Calculated properties

N3Rb (P4/mmm), +3% biaxial strain in the (100) plane | r2SCAN meta-GGA (remark: doubtful) | strain perpendicular to the (100) plane: -1.553 %